Calculated properties

| compound | space group | method | result |
|---|---|---|---|
| Sr4TiRuO8 | Cmmm | r²SCAN | average distance d_avg from Ru to the 6 nearest atoms 1.988 angstrom |
| Zr4CoRu3Si4 | P-1 | r²SCAN | average distance d_avg from Ru to the 6 nearest atoms 2.542 angstrom |
| OsRuFe2P4 | Pm | r²SCAN | average distance d_avg from Ru to the 6 nearest atoms 2.417 angstrom; average distance d_avg from Os to the 6 nearest atoms 2.426 angstrom |
| Ba4Ca2FeRuSe12 | C2/m | GGA-PBEsol | average distance d_avg from Ru to the 6 nearest atoms 2.533 angstrom; average distance d_avg from Fe to the 6 nearest atoms 2.596 angstrom |